Computed values

Calculations on interstitial H at the metastable form of the coincidence interface of C54 TiSi2(001) with N-terminated TiN(111) (one solute atom per 1.38 nm², matched at 7:19 surface cells, rotated by 4.2°, TiN strained by -3.1% and -3.6%, with a the shortest axis and c the longest) with r2SCAN (remark: not checked against measurements; an idealized interface, with no sites tried inside the TiN; the clean interface may be only metastable; the fracture surfaces are metastable; the host has moments that may be an artifact; the conductor would break within itself first) yield an E_FS^seg, bulk TiSi2 interstitial site to TiSi2 fracture surface (negative if bound) of -1.66 eV. With harmonic transition-state theory on optB88-vdW//rev-vdW-DF2, we obtain for the reaction SiI2OC(CH3)(CHC(CH3)(O))* → SiIOC(CH3)(CHC(CH3)(O))* + I* on Si-terminated CoSi2(111) (remark: the same calculation in rev-vdW-DF2 missed its lab check on barriers) a log10 of the rate constant of the forward reaction in s⁻¹ at 200 °C of 11.8, a log10 of the rate constant of the forward reaction in s⁻¹ at 300 °C of 11.9, a log10 of the rate constant of the forward reaction in s⁻¹ at 400 °C of 11.9 and a log10(k_rev/s⁻¹) at 300 °C, per site at unit coverages of 9.5. With r2SCAN+rVV10, we obtain for GaN, layered hexagonal, buckling suppressed by constraint, Sc dopant on 8.33% of cation sites (pinned to the wurtzite polymorph's (0001) surface mesh, biaxial in-plane strain of -3%, cation disorder from a single Ga44Sc4N48 SQS) a volume/cation of 24.44 Å3, a c/a ratio of 1.878 and a mean in-plane stress (tensile positive) of -16.8 GPa. Calculations on SiHF3* -> SiF3* + H* on PtSi(011) with Si termination, in the b < a < c setting with harmonic transition-state theory on optB88-vdW//rev-vdW-DF2 (remark: the same calculation in rev-vdW-DF2 missed its lab check on barriers) yield a log10 of the rate constant of the forward reaction in s⁻¹ at 200 °C of 7.5, a log10 of the rate constant of the forward reaction in s⁻¹ at 300 °C of 8.2, a log10 of the rate constant of the forward reaction in s⁻¹ at 400 °C of 8.7, a log10(k_rev/s⁻¹) at 300 °C, per site at unit coverages of -0.8 and a base-10 logarithm of the reactive sticking coefficient at 300 °C of -4.6. Calculations on the reaction AlH(N(CH3)3)* → AlH* + N(CH3)3* on Rh(111) with harmonic transition-state theory on optB88-vdW//rev-vdW-DF2 (remark: the same calculation in rev-vdW-DF2 missed its lab check on barriers) yield a log10 of the rate constant of the forward reaction in s⁻¹ at 200 °C of 2.3, a log10 of the rate constant of the forward reaction in s⁻¹ at 300 °C of 4.3, a log10 of the rate constant of the forward reaction in s⁻¹ at 400 °C of 5.7 and a log10(k_rev/s⁻¹) at 300 °C, per site at unit coverages of 6.9. Calculations on bond scission in a free Cu(CO) molecule yielding Cu and CO with r2SCAN-D4//ωB97X-D3(BJ) (remark: not checked against measurements) yield a bond dissociation energy at 0 K of 0.94 eV. With ωB97M-V//ωB97X-D3(BJ), we obtain for the gas-phase dissociation MgCl(OtBu)⁻ → Mg(OtBu)⁻ + Cl (remark: not checked against measurements) a fragmentation energy at 0 K of 4.21 eV. With optB88-vdW//rev-vdW-DF2, we obtain for Rh(PF3)2 adsorbed on Al/Rh-terminated RhAl(110) (remark: the same calculation in rev-vdW-DF2 missed its lab check) an E_form using solid Rh and HF, PH3 and H2 gases as references of -5.71 eV. Calculations on SiHF2* dissociation to SiHF* + F* on the NiSi(111) surface exposing both Ni and Si with rev-vdW-DF2 (remark: not checked against measurements) yield a reaction energy with each species adsorbed separately of -0.39 eV. Calculations on a Si dangling bond (backed by two N and one O) near the interface of Si4O5N2 on Si(001) (4.1 Å into the amorphous Si4O5N2 from interface 1, total charge 0, reaction: Si-H + HF → Si-F + H2) with HSE06 (remark: one path at one site in one model; an end point may not be fully relaxed; the path dips below its end; the products have a lower arrangement; not checked against measurements) yield an E_FS relative to isolated neutral passivated site + HF(g) of -0.89 eV. Calculations on the gas-phase reaction Si(CH3)3(OH) → Si(CH3)2(OH) + CH3 with a collision-limit estimate on PBE0-D3(BJ) with Lindemann falloff (remark: not checked against measurements) yield a log10 of the upper-bound rate coefficient in s⁻¹ (300 °C, 100 Pa N2 buffer gas) of -15.5. With ωB97M-V//PBE0-D3(BJ), we obtain for the gas-phase reaction Ir(CH2CHCHCH2)Cp → Ir(CH2CHCHCH2) + Cp (remark: not checked against measurements) a reaction enthalpy Δ_rH at T = 298 K of 532.9 kJ/mol. Calculations on the gas-phase reaction As(OtBu)3 + NH3 → As(NH2)(OtBu)2 + tBuOH with PBE0-D3(BJ) yield a magnitude of the imaginary frequency at the transition state of 320 cm-1, a d(N-H) of the breaking bond in the transition state of 1.435 Å, a d(As-O) of the breaking bond in the transition state of 2.161 Å, a length of the incipient O-H bond at the first-order saddle point of 1.074 Å and a length of the incipient As-N bond at the first-order saddle point of 2.107 Å. Calculations on gaseous Ga(CH2SiMe3)Cl2 (name: dichloro(trimethylsilylmethyl)gallium) with B2GP-PLYP-D3(BJ)//ωB97X-D3(BJ) (remark: not checked against measurements) yield an adiabatic ionization potential of 9.42 eV, an adiabatic EA of 1.19 eV and a negative-ion vertical detachment energy of 2.34 eV. Calculations on an In atom (bonded to 5 O; 3.61 Å from the defect) at interstitial H (charge +1; as a hydroxyl; nearest metals In at 2.6 Å, In at 2.7 Å, In at 2.7 Å, Ga at 2.9 Å and In at 3.0 Å) in In-Ga-Zn oxide (amorphous, 10:1:1 metal atomic ratio) with r2SCAN (remark: not checked against measurements; a learned potential made the glass; without the cell's charged background, about 0.2 eV higher per unit of positive charge; with the core hole its sign may differ) yield an initial-state contribution to the In 1s binding energy shift from the average over In atoms in the defect-free film of 0.28 eV and a change in the atom's initial-state In 1s binding energy on introducing the defect of 0.09 eV. Calculations on the reaction Ru(Cp)* → Ru(cyclo[CCHCHCHCH])* + H* on Ru(10-11) with optB88-vdW//rev-vdW-DF2 (remark: the same calculation in rev-vdW-DF2 missed its lab check) yield a forward barrier E_a,fwd, referenced to the adsorbed reactant of 1.02 eV. With r2SCAN+rVV10, we obtain for the reaction Si-Si + HF → Si-F + H-Si of one molecule with one Si-Si bond in a-SiO_x with x = 1.75 (simulation cell: Si40O70) (at one 2.38 Å bond picked as typical, with the attacked Si bonded to 3 O and 1 Si, and the leaving Si to 3 O and 1 Si at angles of 109°, 110° and 117° to the bond, in the product) (remark: the glass is a bond-switching model) a distance between the attacked and leaving Si atoms of 3.45 Å, a distance between the attacked Si and the F of the molecule of 1.60 Å, a separation of the migrating hydrogen from the molecule-derived fluorine of 2.31 Å and a Si···H distance (leaving atom to transferred atom) of 1.45 Å. Calculations on adsorbed CH3CHCHC on the Al-terminated γ-TiAl(110) surface with rev-vdW-DF2 (remark: this method missed its lab check) yield a formation energy relative to CH4(g) and H2(g) of 3.53 eV. With r2SCAN, we obtain for an In atom (bonded to 5 O; 3.19 Å from the defect) at interstitial H (charge +1; as a hydroxyl; nearest metals In at 2.7 Å, In at 2.8 Å, In at 2.8 Å, Ga at 3.0 Å and In at 3.2 Å) in amorphous In-Ga oxide (In:Ga = 3:1) (remark: such values missed their lab check, which had only other elements; a learned potential made the glass; includes a lasting rearrangement of the glass) a ¹¹⁵In quadrupolar coupling constant C_Q of 152 MHz and a η (EFG) of 0.22. With r2SCAN, we obtain for tetragonal calcium palladium antimonide Ca2Pd3Sb4 (I4/mmm) (DFT-r2SCAN optimised crystal structure) a ρ₀λ product along a (constant mean free path approximation) of 14.4 ×10⁻¹⁶ Ω m², a c-axis ρ₀λ figure of merit in the constant-mean-free-path approximation of 90.7 ×10⁻¹⁶ Ω m² and a product of bulk resistivity and electron mean free path ρ_0λ (constant λ, conductivity averaged over directions) of 20.0 ×10⁻¹⁶ Ω m². Calculations on a shorted capacitor of polar (Pca21) Hf0.5Zr0.5O2 (001) between W(110) electrodes (8 cation planes thick, ordered alloy, bcc W strained to fit the film, abrupt single-domain model, polarization counted from cubic fluorite, with 1/6 O added for each outermost cation at its top interface, polarized away from the top interface) with PBEsol with a finer k-mesh on r2SCAN+rVV10 geometries (remark: the same calculation in HSE06 missed its lab check) yield an n-type SBH (polarization away from the interface) of 1.36 eV, an electron barrier height for polarization directed toward the interface of 1.63 eV, a Φ_p (P pointing away from the interface) of 2.69 eV and a φ_Bp at the interface where P points from the film into the electrode of 2.42 eV. Calculations on the aqueous reaction in which water splits the Si-O bond of the Sn-silicate cluster Si(OH)3-OSn(OH)3 (model with 3 extra explicit waters, reacting associatively in pure water) with PBE0-D3(BJ)/SMD//B3LYP-D4 (remark: this method missed its lab check; includes the metal's uptake of water; the metal may hold too few waters; forms with a further bridge, which can be much lower, were left out) yield a reactant-complex free energy at 25 °C, referenced to the free reactants of -33.1 kJ/mol, a ΔG at 25 °C from the separated reactants to the first transition state (Si–O bond formation with hydrogen transfer) of 33.6 kJ/mol, a Gibbs energy of the addition intermediate at 25 °C measured from the isolated reactants of 13.3 kJ/mol, a Gibbs energy of the Si–O cleavage transition state (TS2) at 25 °C measured from the reactants at infinite separation of 22.5 kJ/mol and a Gibbs free energy of the product complex relative to the separated reactants at 25 °C of -22.0 kJ/mol. With dielectric-dependent range-separated hybrid r2SCAN, we obtain for Ni atom adsorbed on the surface of a freestanding 1T-PtSe2 monolayer (remark: such values missed their lab check) a (−1/0) CTL above the VBM of 1.84 eV, a (−1/0) CTL below the CBM of 0.63 eV and a position of the 0/-1 defect transition level relative to E_vac of -4.60 eV. Calculations on the etch step (*O)2SiF2 + CH3F(g) → (*O)SiF3 + *OCH3 (CH3F breaking the Si-O back bond) on α-quartz SiO2(0001) with a geminal silanol density of 9.7 nm⁻² (1.44 nm² supercell) with HSE06-D3(BJ)//r2SCAN+rVV10 with a ωB97M-V cluster correction (remark: r2SCAN+rVV10 missed its lab check on barriers) yield a reaction barrier measured from the adsorbed initial state of 3.40 eV, an E(TS) − E(separated reactants) of 2.99 eV and an activation energy E_a of the reverse reaction from an intermediate of 1.50 eV.